DFT results

TiZnLi2O4 [P2/m, No. 10] by hybrid DFT (HSE06) => total magnetic moment per atom 0.0 μB per atom
CdAuSc [P-62m, No. 189] by DFT (r2SCAN) => total magnetic moment per atom 0.0 μB per atom
Ba2ScPaO6 [P4/mmm] by DFT (r2SCAN) => total magnetic moment per atom 0.0 μB per atom
LiGeBO4 [I-4, No. 82] by r2SCAN+U => total magnetic moment per atom 0.0 μB per atom
Pt5K10Cl24 [P4/mmm, No. 123] by HSEsol => total magnetic moment per atom 0.0 μB per atom
KAlTe2 [P21/c] by r2SCAN+rVV10 => total magnetic moment per atom 0.0 μB per atom
Pt2Pa [I4/mmm, No. 139] by DFT (r2SCAN) => total magnetic moment per atom 0.0 μB per atom
LuBr3 [R-3, No. 148] by HSE06+D3 => total magnetic moment per atom 0.0 μB per atom
YLaO3 [P3m1, No. 156] by DFT (r2SCAN) => total magnetic moment per atom 0.0 μB per atom
Ni3Ti3Sb4 [I-43d, No. 220] by r2SCAN+rVV10 => total magnetic moment per atom 0.0 μB per atom
Ba3O2Cl2 [Pnma, No. 62] by r2SCAN+rVV10 => total magnetic moment per atom 0.0 μB per atom
ThSe [Fm-3m] by DFT (r2SCAN) => total magnetic moment per atom 0.0 μB per atom
MgKCl3 [P4/mbm, No. 127] by DFT (r2SCAN) => total magnetic moment per atom 0.0 μB per atom
TaKRb2Se4 [I-42m, No. 121] by DFT (r2SCAN) => total magnetic moment per atom 0.0 μB per atom
L21 InPd2Sc by DFT (r2SCAN) => total magnetic moment per atom 0.0 μB per atom
Zn2Cu3Zr2 [R-3m, No. 166] by DFT (r2SCAN) => total magnetic moment per atom 0.0 μB per atom
TlGaMo2O8 [P-3m1] by DFT (r2SCAN) => total magnetic moment per atom 0.0 μB per atom
Al4ThC4 [I4/m, No. 87] by DFT (r2SCAN) => total magnetic moment per atom 0.0 μB per atom
Tm2CO [Fd-3m, No. 227] by DFT (r2SCAN) (remark: 4f moments left out) => total magnetic moment per atom 0.0 μB per atom
GdAgCuI5 [P-1] by DFT (r2SCAN) (remark: the magnetic order is undecided) => total magnetic moment per atom 0.9 μB per atom
Cs5S2Cl [P2_12_12_1, No. 19] by DFT (r2SCAN) => total magnetic moment per atom 0.0 μB per atom
Co2Fe3La [P6/mmm, No. 191] by DFT (PBE) => total magnetic moment per atom 1.7 μB per atom
FeCsO2 [C2/c, No. 15] by r2SCAN+U => total magnetic moment per atom 0.0 μB per atom
Ti3TaC4 [I4/mmm] by DFT (r2SCAN) => total magnetic moment per atom 0.0 μB per atom
RePN4 [R-3m, No. 166] by r2SCAN+rVV10 => total magnetic moment per atom 0.0 μB per atom
CaO2 [Pnnm, No. 58] by DFT (r2SCAN) => total magnetic moment per atom 0.0 μB per atom
VCrNaF6 [P312, No. 149] by r2SCAN+U (remark: the magnetic order is undecided) => total magnetic moment per atom 0.7 μB per atom
U4K3O12 [P4mm, No. 99] by r2SCAN+U => total magnetic moment per atom 0.0 μB per atom
AlTlSi2S6 [P1, No. 1] by r2SCAN+rVV10 => total magnetic moment per atom 0.0 μB per atom
Al2Si3O8(OH)2·H2O [P1] by r2SCAN+D4 => total magnetic moment per atom 0.0 μB per atom
PmLiO2 [P4/mmm, No. 123] by DFT (r2SCAN) (remark: 4f moments left out) => total magnetic moment per atom 0.0 μB per atom
loellingite FeAs2 by r2SCAN+rVV10 => total magnetic moment per atom 0.0 μB per atom